Formula  Space group  Case  Functional  Remark  Result
bare TiN(100)  -  reaction Mo(PhEt)2 → Mo(PhEt)* + PhEt* (Mo(PhEt)2 = bis(ethylbenzene)molybdenum) at a full inhibitor layer of 3-hexyne (bound by hexyne → C6H9* + ½ H2; 2.8 per nm²), less one molecule per cell,, 1.78 nm² cell  r2SCAN+rVV10  not checked against measurements; from a constrained structure, not a true saddle; the inhibitors move aside, over an unknown barrier  transition-state energy relative to the adsorbed state 1.79 eV
gaseous Si(NMe2)3(OSiMe3)  -  -  PBE0-D3(BJ)  -  R(Si-N), central atom-ligand 1.716 Å; R(Si-O), central atom-ligand 1.634 Å; central Si atomic charge from intrinsic atomic orbitals 1.57 e; q(Si) of the central atom from Bader analysis 3.19 e
an N vacancy near the interface of SiO2 on GaN(1-100)  -  0.6 Å into the GaN from interface 2, at a site bonded to 3 Ga + 1 Si  r2SCAN  one site in one model; the defect moves or rebonds away from this site; includes a wider rearrangement of the stack; not converged with the cell's size; the same calculation in HSE06 missed its lab check  U_eff (q = +2) -0.46 eV; U_eff (q = +1) 2.03 eV
ZrHfO4  Pc, no. 7  (Al_Hf + F_O) complex, an ordered alloy, in its lowest form at each charge  HSE06  the supercell may bias an open shell's anisotropy; a charge isn't stable at this strain; not checked against measurements  change in defect formation energy at -2% biaxial strain in the (001) plane for charge state -1, with the Fermi level at the VBM -64 meV
Si–N bond cleavage in the silicon nitride cluster model Si(NH2)3-NHSiH3 by F⁻ with NH4⁺ in aqueous solution  -  3 further explicit waters, etchant at 1 mol/L, its parts already together, associative path  ωB97M-V/C-PCM//B3LYP-D4  this method missed its lab check; in ωB97M-V/SMD it lies below a neighboring minimum, so is no barrier from that side  free energy at 25 °C of the third activated complex (cleavage of the Si-N bond) with the separated reactants taken as zero 27.4 kJ mol⁻¹
polar orthorhombic (Pca21) HfO2 with Al on 3.12% of the cation sites, Gd on 3.12% of the cation sites and compensating vacancies on 1.56% of the O sites  -  stress-free, one quasi-random Hf30AlGdO63 cell  r2SCAN+rVV10  not checked against measurements  ε∞ (mean) 4.64
dissociative electron capture by gaseous InCl2(OSiH3) to give InCl(OSiH3)⁻ and atomic chlorine  -  -  CCSD(T)//ωB97X-D3(BJ)  not checked against measurements  thermodynamic threshold energy at 0 K 0.34 eV
gaseous Rh(MeCp)  -  name: (methylcyclopentadienyl)rhodium  ωB97X-D3(BJ)  -  Rh partial atomic charge (Hirshfeld) 0.23 e; net charge on the methylcyclopentadienyl ligand from Hirshfeld population analysis -0.23 e; Hirshfeld spin density on Rh 1.58; sum of Hirshfeld atomic spin populations over the methylcyclopentadienyl (MeCp) ligand 0.42